DFT results

* monoclinic LaCuSe2 (space group P21/c, monoclinic), absolute temperature 300 K: r2SCAN+rVV10 intragranular κ_lat along the a axis (grain size 100 nm) 0.60 W/mK, lattice thermal conductivity along the b axis within a single 100 nm grain 0.49 W/mK, lattice thermal conductivity κL of an individual 100 nm crystallite along the c axis 1.1 W/mK
* NiGeF6 (space group R-3), at 600 K: r2SCAN+U intragranular κ_lat along the a axis (grain size 100 nm) 3.2 W/mK, lattice thermal conductivity along the b axis within a single 100 nm grain 3.2 W/mK, lattice thermal conductivity κL of an individual 100 nm crystallite along the c axis 4.3 W/mK
* sulfospurrite (calcium silicosulfate), absolute temperature 300 K: r2SCAN intragranular κ_lat along the a axis (grain size 100 nm) 1.2 W/mK, lattice thermal conductivity along the b axis within a single 100 nm grain 1.1 W/mK, lattice thermal conductivity κL of an individual 100 nm crystallite along the c axis 1.2 W/mK
* orthorhombic BaAl4O7 (space group Pnma, orthorhombic), absolute temperature 300 K: r2SCAN intragranular κ_lat along the a axis (grain size 100 nm) 2.1 W/mK, lattice thermal conductivity along the b axis within a single 100 nm grain 1.5 W/mK, lattice thermal conductivity κL of an individual 100 nm crystallite along the c axis 2.6 W/mK
* orthorhombic BaZn2Si2O7 (space group Cmcm, orthorhombic), absolute temperature 600 K: r2SCAN intragranular κ_lat along the a axis (grain size 100 nm) 1.7 W/mK, lattice thermal conductivity along the b axis within a single 100 nm grain 1.0 W/mK, lattice thermal conductivity κL of an individual 100 nm crystallite along the c axis 1.4 W/mK
* tetragonal Ca2Ge7O16 (space group P-4b2, tetragonal), absolute temperature 300 K: r2SCAN intragranular κ_lat along the a axis (grain size 100 nm) 1.6 W/mK, lattice thermal conductivity along the b axis within a single 100 nm grain 1.6 W/mK, lattice thermal conductivity κL of an individual 100 nm crystallite along the c axis 3.7 W/mK
* monoclinic Li5TaO5 (space group C2/c, monoclinic), absolute temperature 300 K: r2SCAN intragranular κ_lat along the a axis (grain size 100 nm) 2.9 W/mK, lattice thermal conductivity along the b axis within a single 100 nm grain 2.6 W/mK, lattice thermal conductivity κL of an individual 100 nm crystallite along the c axis 2.6 W/mK
* BaTi2O5 (space group Pnma), at 300 K: r2SCAN intragranular κ_lat along the a axis (grain size 100 nm) 1.9 W/mK, lattice thermal conductivity along the b axis within a single 100 nm grain 4.1 W/mK, lattice thermal conductivity κL of an individual 100 nm crystallite along the c axis 2.6 W/mK
* orthorhombic Y2InSbO7 (space group Imma, orthorhombic), absolute temperature 300 K: r2SCAN intragranular κ_lat along the a axis (grain size 100 nm) 1.9 W/mK, lattice thermal conductivity along the b axis within a single 100 nm grain 2.4 W/mK, lattice thermal conductivity κL of an individual 100 nm crystallite along the c axis 1.9 W/mK
* orthorhombic La2FeSbO7 (space group Imma, orthorhombic), absolute temperature 600 K: r2SCAN+U intragranular κ_lat along the a axis (grain size 100 nm) 1.4 W/mK, lattice thermal conductivity along the b axis within a single 100 nm grain 1.7 W/mK, lattice thermal conductivity κL of an individual 100 nm crystallite along the c axis 1.5 W/mK
* orthorhombic Sc2TeS2 (space group Immm, orthorhombic), absolute temperature 600 K: r2SCAN+rVV10 intragranular κ_lat along the a axis (grain size 100 nm) 2.4 W/mK, lattice thermal conductivity along the b axis within a single 100 nm grain 2.8 W/mK, lattice thermal conductivity κL of an individual 100 nm crystallite along the c axis 1.5 W/mK
* orthorhombic SrCu3O4 (space group Cmmm, orthorhombic), absolute temperature 600 K: r2SCAN intragranular κ_lat along the a axis (grain size 100 nm) 3.9 W/mK, lattice thermal conductivity along the b axis within a single 100 nm grain 3.5 W/mK, lattice thermal conductivity κL of an individual 100 nm crystallite along the c axis 1.3 W/mK
* rhombohedral molybdenum(III) fluoride (space group R-3c, rhombohedral), absolute temperature 600 K: r2SCAN+U intragranular κ_lat along the a axis (grain size 100 nm) 3.1 W/mK, lattice thermal conductivity along the b axis within a single 100 nm grain 3.1 W/mK, lattice thermal conductivity κL of an individual 100 nm crystallite along the c axis 5.1 W/mK
* monoclinic Cs2CeBr4Cl2 (space group C2/m, monoclinic), absolute temperature 300 K: r2SCAN+rVV10 intragranular κ_lat along the a axis (grain size 100 nm) 0.33 W/mK, lattice thermal conductivity along the b axis within a single 100 nm grain 0.33 W/mK, lattice thermal conductivity κL of an individual 100 nm crystallite along the c axis 0.28 W/mK
* orthorhombic BiIn2SbO8 (space group Cmmm, orthorhombic), absolute temperature 300 K: r2SCAN intragranular κ_lat along the a axis (grain size 100 nm) 12 W/mK, lattice thermal conductivity along the b axis within a single 100 nm grain 7.3 W/mK, lattice thermal conductivity κL of an individual 100 nm crystallite along the c axis 13 W/mK
* triclinic ZnNiP2O7 (space group P-1, triclinic), absolute temperature 300 K: r2SCAN+U intragranular κ_lat along the a axis (grain size 100 nm) 3.3 W/mK, lattice thermal conductivity along the b axis within a single 100 nm grain 3.2 W/mK, lattice thermal conductivity κL of an individual 100 nm crystallite along the c axis 2.1 W/mK
* MgCdO2 (space group R-3m), at 600 K: r2SCAN intragranular κ_lat along the a axis (grain size 100 nm) 3.8 W/mK, lattice thermal conductivity along the b axis within a single 100 nm grain 3.8 W/mK, lattice thermal conductivity κL of an individual 100 nm crystallite along the c axis 2.8 W/mK
* orthorhombic antimony dioxide (space group Pna21, orthorhombic), absolute temperature 600 K: r2SCAN intragranular κ_lat along the a axis (grain size 100 nm) 3.0 W/mK, lattice thermal conductivity along the b axis within a single 100 nm grain 2.0 W/mK, lattice thermal conductivity κL of an individual 100 nm crystallite along the c axis 2.2 W/mK
* CaBiO3 (space group R3), at 600 K: r2SCAN intragranular κ_lat along the a axis (grain size 100 nm) 1.8 W/mK, lattice thermal conductivity along the b axis within a single 100 nm grain 1.8 W/mK, lattice thermal conductivity κL of an individual 100 nm crystallite along the c axis 1.4 W/mK
* orthorhombic Bi2CoRuO8 (space group Cmmm, orthorhombic), absolute temperature 600 K: r2SCAN+U intragranular κ_lat along the a axis (grain size 100 nm) 4.3 W/mK, lattice thermal conductivity along the b axis within a single 100 nm grain 3.9 W/mK, lattice thermal conductivity κL of an individual 100 nm crystallite along the c axis 4.4 W/mK
* rhombohedral tungsten(IV) telluride (space group R3m, rhombohedral), absolute temperature 600 K: r2SCAN+rVV10 intragranular κ_lat along the a axis (grain size 100 nm) 7.6 W/mK, lattice thermal conductivity along the b axis within a single 100 nm grain 7.6 W/mK, lattice thermal conductivity κL of an individual 100 nm crystallite along the c axis 0.44 W/mK
* monoclinic KGdGeS4 (space group P21, monoclinic), absolute temperature 300 K: r2SCAN+rVV10 intragranular κ_lat along the a axis (grain size 100 nm) 1.1 W/mK, lattice thermal conductivity along the b axis within a single 100 nm grain 1.0 W/mK, lattice thermal conductivity κL of an individual 100 nm crystallite along the c axis 0.51 W/mK
* LaY2TaO7 (space group Cmcm), at 300 K: r2SCAN intragranular κ_lat along the a axis (grain size 100 nm) 2.7 W/mK, lattice thermal conductivity along the b axis within a single 100 nm grain 2.4 W/mK, lattice thermal conductivity κL of an individual 100 nm crystallite along the c axis 3.8 W/mK
* rhombohedral calcium hafnium oxide (space group R-3, rhombohedral), absolute temperature 300 K: r2SCAN intragranular κ_lat along the a axis (grain size 100 nm) 6.1 W/mK, lattice thermal conductivity along the b axis within a single 100 nm grain 6.1 W/mK, lattice thermal conductivity κL of an individual 100 nm crystallite along the c axis 4.2 W/mK